DFT results

Formula, System, Functional, Remark, "Piezoelectric charge constant d33,f of a clamped film, perpendicular to the film plane [pm/V]"
polar orthorhombic (Pca21) ZrO2 with Sn on 6.25% of the cation sites, "(111) layer strained biaxially by +2%, random alloy modelled by a single Zr30Sn2O64 SQS, no domain walls, long axis as 1 and polarization direction as 3, fluorite taken as the nonpolar reference", r²SCAN, not checked against measurements, -1.73